Compound & Symmetry & Case & Functional & Remark & E$_{b}$(solute–vacancy), with E$_{b}$ > 0 for attraction [eV] \\
\hline
zirconium disilicide & Cmcm & Mo diffusion by exchange with a vacancy, replacing Zr, paired with a vacancy on the Zr sublattice, axis lengths c < a < b & PBEsol on r²SCAN geometries & not checked against measurements & 0.37 \\
diniobium nitride & P-31m & Hf diffusion by exchange with a vacancy, on the Nb sublattice, in a pair with one Nb vacancy & PBEsol on r²SCAN geometries & not checked against measurements & 0.01 \\
Ni2Si & Pnma & Ag migration by the vacancy mechanism, on Ni's site, paired with a vacancy of Ni, axes b < a < c & DFT-r2SCAN & not checked against measurements & 0.24 \\
purple plague & Fm-3m & Mg diffusion by exchange with a vacancy, on the Al sublattice, in a pair with one Al vacancy & PBEsol on r²SCAN geometries & not checked against measurements & 0.09 \\
HfN & Fm-3m & Fe migration by the vacancy mechanism, on N's site, paired with a vacancy of N & RPBE on r²SCAN geometries & not checked against measurements & 0.06 \\
ruthenium aluminide & Pm-3m & Rh diffusion by exchange with a vacancy, on the Al sublattice, in a pair with one Al vacancy & optB86b-vdW on r²SCAN geometries & not checked against measurements; a lower, disordered structure isn't counted; the vacancy wasn't relaxed in its final electronic state; in the lowest pair an atom of Ru has filled the Al vacancy and left its own site empty & 0.80 \\
hafnium carbide & Fm-3m & Sn diffusion by exchange with a vacancy, on the C sublattice, in a pair with one C vacancy & RPBE on r²SCAN geometries & not checked against measurements & 0.17 \\
Al$_{3}$Ru$_{2}$ & I4/mmm & Y diffusion by exchange with a vacancy, on the Al sublattice, in a pair with one Al vacancy & optB86b-vdW on r²SCAN geometries & not checked against measurements & 0.31 \\
titanium silicon carbide & P6$_{3}$/mmc & Ir diffusion by exchange with a vacancy, on the Si sublattice, in a pair with one Si vacancy & DFT-r2SCAN & not checked against measurements; the host rearranges differently round the pair and the lone vacancy & 0.07 \\
HfB2 & P6/mmm & Zr migration by the vacancy mechanism, on Hf's site, paired with a vacancy of Hf & RPBE on r²SCAN geometries & not checked against measurements; may not be converged with the cell's size & -0.01 \\
tantalum disilicide & P6$_{2}$22 & Rh diffusion by exchange with a vacancy, on the Si sublattice, in a pair with one Si vacancy & RPBE on r²SCAN geometries & not checked against measurements & 0.24 \\
niobium disilicide & P6$_{2}$22 & Pt diffusion by exchange with a vacancy, on the Nb sublattice, in a pair with one Nb vacancy & DFT-r2SCAN & not checked against measurements & 0.43 \\
molybdenum mononitride & Pnma & Sc diffusion by exchange with a vacancy, substituting for Mo, with an Mo vacancy partner, cell setting b < c < a & PBEsol on r²SCAN geometries & not checked against measurements; the perfect host can distort, which makes this less sure; a structure wasn't relaxed in its final electronic state & 0.32 \\
pentatitanium trisilicide & P6$_{3}$/mcm & vanadium diffusion by exchange with a vacancy, on the Ti sublattice, in a pair with one Ti vacancy & DFT-r2SCAN & not checked against measurements & 0.02 \\
W2C & P-31m & Bi migration by the vacancy mechanism, on W's site, paired with a vacancy of W & PBEsol on r²SCAN geometries & not checked against measurements; the host rearranges differently round the pair and the lone vacancy & 2.36 \\
trinickel silicide & Pm-3m & In diffusion by exchange with a vacancy, from substitutional In on the Ni sublattice plus an Ni vacancy, the most stable pair having In on an Si site & PBEsol on r²SCAN geometries & not checked against measurements; the host rearranges differently round the pair and the lone vacancy & 0.57 \\